When C-for-Si substitutional defect at the coincidence heterointerface between C54 TiSi2(001) and two stacked graphene sheets (1 solute/0.59 nm², 1:4 surface cells, twisted by 0.1°, graphene strained by -2.8% and -3.4% in plane, shortest axis a and longest c) is calculated with r2SCAN+rVV10 (remark: not checked against measurements; an idealized interface, with no sites tried inside the graphene), the segregation energy from its most stable form, off the lattice sites beside an empty Si site, in bulk TiSi2 (negative if bound) (most stable site) is -2.20 eV.

We ran r²SCAN on C replacing Si at the N-terminated wurtzite AlN(000-1)/C54 TiSi2(001) coincidence interface (solute on the Si sublattice 1.6 Å from the interface plane, one solute atom per 0.79 nm² of interface, 4:9 surface-cell coincidence, in-plane rotation of 0.1°, in-plane strains of 2.5% and 1.9% in AlN, a the shortest and c the longest lattice vector) (remark: not checked against measurements; an idealized interface, with no sites tried inside the AlN; it has split into two defects; the solute relaxes over 1 Å off that site) and found that its segregation energy from its most stable form, off the lattice sites beside an empty Si site, in bulk TiSi2 (negative if bound) is -2.23 eV.